Calculated properties

When orthorhombic HfWO<sub>4</sub> (100) (space group Cmmm, No. 65) (film thickness 13.5 Å) is calculated with SevenNet-0 (machine-learned potential), the surface energy per unit area is 1.09 J m⁻². When tetragonal Fe<sub>5</sub>Co<sub>3</sub>Pd<sub>2</sub> (space group P4/mmm, No. 123) is calculated with HSE, the density of states within about 0.2 eV of the Fermi energy is 0.268 states/eV per atom, the degree of spin polarisation around E<sub>F</sub> is -26.00 % and the largest on-site spin moment is 3.466 μB. We ran r²SCAN on a neutral Sb vacancy in Rb3K2AgSb2 (space group R-3m) (32-atom cell) and found that its net spin magnetization integrated over the cell is 1.001 μB and its largest on-site spin moment is 0.024 μB. We ran HSE on monoclinic Cd<sub>4</sub>ZnS<sub>3</sub>Se<sub>2</sub> (010) (space group Cm, No. 8) (film thickness 4.1 Å) and found that its ionization potential (IP) is 6.50 eV. When Nb2PdAl3 (space group P63/mmc) is calculated with r²SCAN, the density of states within about 0.4 eV of the Fermi energy is 0.398 states/eV per atom. When tetragonal Sc<sub>2</sub>RuNi (110) (space group P4/mmm, No. 123) (film thickness 11.2 Å) is calculated with r²SCAN, the density of states within about 0.2 eV of the Fermi energy is 0.653 states/eV per atom. We ran HSE on a N<sub>O</sub> center (4-fold site) in rhombohedral BaCoSe<sub>2</sub>O<sub>8</sub> (space group R-3, No. 148) (site fraction 1/24) and found that its substitution energy E<sub>sub</sub> is 5.45 eV. When a V<sub>Pd</sub><sup>×</sup> center (next to 6 In and 6 Pd) in monoclinic Pd<sub>2</sub>In (space group C2/m, No. 12) (cell size N<sub>atoms</sub> = 36) is calculated with GGA-PBEsol, the density of states within about 0.4 eV of the Fermi energy is 0.347 states/eV per atom. When a Co<sub>Pd</sub> center (site 1 of 3) in monoclinic Pd<sub>2</sub>Au<sub>3</sub>Cu (space group C2/m, No. 12) (site fraction 1/12) is calculated with MACE-MPA-0 (machine-learned potential), the substitution energy E<sub>sub</sub> is 0.98 eV. We ran optB88-vdW on the (110) surface of TiTaMoRh (space group F-43m) (6.6 Å film) and found that its density of states within about 0.2 eV of the Fermi energy is 0.955 states/eV per atom. When a 2D sheet of monoclinic AgCrO<sub>3</sub>F (space group C2/m, No. 12) (2 layers thick) is calculated with HSE06+D3, the cleaving energy is 0.41 J m⁻². We ran r²SCAN on trigonal Fe<sub>3</sub>Co<sub>2</sub>Ni (11-20) (space group P3m1, No. 156) (film thickness 7.3 Å) (remark: not the ground state) and found that its surface energy per unit area is 2.36 J m⁻². When triclinic WCr<sub>5</sub> (space group P-1, No. 2) is calculated with GGA-PBEsol, the incompressibility is 285 GPa. When Y substituting for Ba (4-fold site) in Ba5SrMg4 (space group P4/mmm) (1 in 20) is calculated with HSE, the density of states within about 0.4 eV of the Fermi energy is 0.872 states/eV per atom. We ran r²SCAN on Pb substituting for Sb in Ti3Sb (space group I4/mmm) (1 in 9) and found that its substitution energy E<sub>sub</sub> is 1.08 eV. We ran LDA on Al2Ge2O7 (space group P21/m) and found that its computed largest gap near E<sub>F</sub> is 3.050 eV and its computed electronic gap between occupied and empty levels is 3.050 eV.